Computed values

- Zn<sub>3</sub>CaS<sub>4</sub> [Cmc2<sub>1</sub>, No. 36]: r2SCAN meta-GGA magnetic moment 0.00 μB per atom